We ran r2SCAN on LiMo3C2O2 [P63/mmc] and found that its mass density is 7.48 g/cc, its formation energy ΔEcp relative to the most competing phases is -30 meV/atom, its energy of cohesion is 6.07 eV per atom and its DOS(EF) is 0.15 per eV per atom. When PtMgLa2Ge2 [P3m1, no. 156] is calculated with PBE, the mass density is 7.29 g/cc, the formation energy ΔEcp relative to the most competing phases is 32 meV/atom, the energy of cohesion is 4.68 eV per atom and the DOS(EF) is 0.13 per eV per atom.